DD-RSH-CAM run on monoclinic Al3YN4 (Cm), Nb substituting for Al, ordered compound, not a random alloy, Wyckoff site 2a, 4 × N at d_avg = 1.95 Å finished: shortest Nb–N bond length, q = +2 = 1.88 Å, off-center displacement of Nb (charge state +2) = 0.14 Å, shortest Nb–N bond length, q = +1 = 2.00 Å, off-center displacement of Nb (charge state +1) = 0.24 Å, shortest Nb–N bond length, q = 0 = 2.09 Å, off-center displacement of Nb (charge state 0) = 0.26 Å